Simulation summary

formula & case & theory & remark & result \\
\hline
amorphous HfO2 with 6.7 OH per nm² & inhibitor layer of pyrrole (bound by pyrrole + OH* → C4H4N* + H2O), 1.19 nm² cell & ωB97M-V//r2SCAN+rVV10 & r2SCAN+rVV10 missed its lab check on layers' densities and losses; one patch of a glass that a learned potential made & reaction energy per added molecule from 0 to 0.8 per nm² 0.13 eV; reaction energy per added molecule from 0.8 to 1.7 per nm² 0.47 eV; reaction energy per added molecule from 1.7 to 2.5 per nm² 0.48 eV \\
N_O defect in a-In-Ga-Zn-O with a cation ratio of In:Ga:Zn = 3:2:1 & on a threefold-coordinated O site with Ga (1.86, 1.95 Å) and In (2.15 Å) neighbors in the pristine host & HSE06 (relaxed in HSE06) & a learned potential made the glass; not checked against measurements, and a related check on crystals missed; one site in one model & E$_c$ − ε(+/0) 0.74 eV; E$_c$ − ε(0/-) 0.56 eV; ε(+/-) − E$_v$ 1.95 eV; ε(+/0) − E$_v$ 1.86 eV; ε(0/-) − E$_v$ 2.04 eV \\
bromellite (beryllium monoxide) & hydrogen interstitial defect ($\mathrm{H_{i}}$), charge -1, C3v symmetry, local vibrational mode: the highest of 2, 2-fold degenerate & DFT-r2SCAN & - & change in harmonic wavenumber upon deuteration at the defect's H site -580.6 cm^-1; harmonic frequency ratio r = ω(H)/ω(D) for deuterium substitution of the defect's hydrogen 1.390 \\
clean (2 × 1) Si(001) surface & band of the bend of SiH bonded to C and two Cl (2 modes per cell) at the reacting site after the step SiH2Cl2(g) → SiHCl2* + H* (at the two atoms of one dimer (bare Si and bare C)), cell area 2.4 nm² & r2SCAN+rVV10 & the product may have lower forms & intensity-weighted harmonic frequency ΣI_iω_i/ΣI_i 799 cm^-1 \\
gas-phase dissociative electron attachment e⁻ + SiMe3(dmp) → SiMe3 + dmp⁻ & dmp: 3-dimethylaminopropyl & B2GP-PLYP-D3(BJ)//ωB97X-D3(BJ) & not checked against measurements & thermochemical onset at 0 K 3.81 eV \\
adsorbate-free monoclinic ZrO$_2$($\bar{1}$11) & reaction Hf(NEtMe)4 → Hf(NEtMe)3* + NEtMe* (dissociative adsorption), 1.33 nm² surface cell & rev-vdW-DF2//r2SCAN+rVV10 & not checked against measurements; a more strongly bound state lies off this path & adsorption energy prior to reaction, negative for binding -2.81 eV \\
ethylenediamine-assisted hydrolysis of the Si–O bond in SiF$_3$-OSiH$_3$ (SiO$_2$ cluster model) in aqueous solution & 3 additional explicit water molecules, 1 M etchant, associative mechanism & ωB97M-V/SMD//B3LYP-D4 & this method missed its lab check; no saddle was found, so a constrained structure stands in for it; in ωB97M-V/SMD it lies below a neighboring minimum, so is no barrier from that side & Gibbs free energy of the first transition state (Si-O bond formation and H transfer) relative to the separated reactants at 25 °C 28.0 kJ/mol \\
bare Cu(111) & reaction HfCl4 → HfCl3* + Cl* at a full inhibitor layer of (dimethylamino)dimethyl(octyl)silane (bound by SiMe2(nOct)(NMe2) → SiC12H28N* + ½ H2; 1.3 per nm²), less one molecule per cell,, 1.48 nm² cell, gas at 10 Pa & transition-state theory on optB88-vdW//r2SCAN+rVV10 & not checked against measurements; the product can fall back, so it assumes a further step that takes 1 s; with estimated vibrations & base-10 logarithm of the per-site net rate in s⁻¹ at 150 °C, assuming no competing reactions -2.3; base-10 logarithm of the per-site net rate in s⁻¹ at 250 °C, assuming no competing reactions -2.2; base-10 logarithm of the per-site net rate in s⁻¹ at 350 °C, assuming no competing reactions -3.6 \\
a-Si:H with 10 at.% H (H$_{12}$Si$_{108}$ model) & reaction Si-H + HF → Si-F + H2 of one molecule with one Si-H bond, at one 1.49 Å bond picked as typical, with the attacked Si bonded to 2 H and 2 Si, and the leaving H to 1 Si, with the molecule beside it, before it reacts & r2SCAN+rVV10 & a learned potential made the glass & Si–H distance for the scissile bond (attacked to departing atom) 1.48 Å; Si···F separation of the attacked centre and the guest molecule's F 2.85 Å; separation between the incoming molecule's F and the transferred H 0.96 Å; distance of the transferred hydrogen atom from the leaving hydrogen atom 2.36 Å \\
gaseous CoCl2(C2H4) & name: dichloro(ethylene)cobalt & ωB97M-V//ωB97X-D3(BJ) & a ground state's spin is unsure & energy change on structural relaxation of the cation after vertical ionization -0.26 eV \\
NiCl* → Ni* + Cl* on the Al,Ni-terminated (110) face of NiAl & - & rev-vdW-DF2 & - & r(Ni···Cl) of the scissile bond in the transition structure 3.06 Å; magnitude of the imaginary vibrational wavenumber at the saddle point, slab kept rigid 60 cm^-1; Q$_{ads}$^TS (Bader, net) -1.30 e; ZPE(TS) − ZPE(reactant state) -0.01 eV \\
H-covered AlN(0001)-2×2 with N adatoms & reaction Mg(C5H5)2(g) + H* → MgC5H5* + C5H6(g) (exchange with a surface group; the molecule's C atom bonds to the surface group's H atom, and the rest of the molecule stays on the surface) at a surface N adatom, 1.00 nm² cell & r2SCAN+rVV10 & not checked against measurements & reaction energy from separated reactants to separated products 0.62 eV; E$_{rxn}$ with the gaseous product still adsorbed, relative to the separated reactants -0.05 eV; product desorption energy 0.67 eV \\
non-crystalline SiO$_2$ with 4.1 surface OH groups per square nanometer & reaction O-H* + HfI4 → O-HfI3* + HI at a full inhibitor layer of acetic acid (bound by AcOH + OH* → C2H3O2* + H2O; 3.4 per nm²), 1.45 nm² supercell, gas pressure 10 Pa & transition-state theory on HSE06-D3(BJ)//r2SCAN+rVV10 & not checked against measurements; a higher saddle may lie on the way; an unconfirmed saddle; one patch of a glass that a learned potential made; the slab has a lower form; with estimated vibrations & base-10 logarithm of the per-site net rate in s⁻¹ at 150 °C, assuming no competing reactions 2.6; base-10 logarithm of the per-site net rate in s⁻¹ at 250 °C, assuming no competing reactions 3.9; base-10 logarithm of the per-site net rate in s⁻¹ at 350 °C, assuming no competing reactions 3.9 \\
electron-attachment-induced fragmentation of vapor-phase YOCl into YO⁻ and neutral Cl & - & ωB97M-V//ωB97X-D3(BJ) & not checked against measurements & thermochemical onset at 0 K 3.47 eV \\
Cl-covered Mo(100) at a coverage of 20.2 Cl atoms/nm², starting from the clean surface & reaction Cl(g) → Cl(surface), 0.79 nm² surface cell & RPBE//r2SCAN+rVV10 & r2SCAN+rVV10 missed its lab check; a rebuilt layer, which a real surface needn't reach; its electronic state is in doubt; r2SCAN+rVV10's magnetism here may be an artefact & mean ΔE$_{rxn}$ from zero up to this coverage -2.71 eV \\
amorphous multicomponent oxide with In, Ga and Zn cations in a mole ratio of 1:2:1 & In atom (neighbours O at 2.08, 2.15, 2.17, 2.19, 2.21 and 2.28 Å; nearest metal Ga at 3.00 Å; 4.9 Å from the defect) at an O vacancy (charge +1; the missing O was bonded to 1 In, 1 Ga and 1 Zn; nearest metals Ga at 1.9 Å, In at 2.1 Å, Zn at 2.1 Å, Zn at 3.4 Å and Ga at 3.5 Å) & DFT-r2SCAN & not checked against measurements; a learned potential made the glass; this method's Ga and In couplings were 30 to 70% too small in two measured radicals; the isotropic part lacks core polarization; this form is never the stable one in HSE06 & ¹¹⁵In Fermi contact hyperfine coupling 111 MHz; principal value of A(¹¹⁵In) with the smallest magnitude 106 MHz; middle eigenvalue of the In-115 hyperfine matrix (ordered by magnitude) 107 MHz; ¹¹⁵In HFCC (largest-magnitude principal component) 121 MHz \\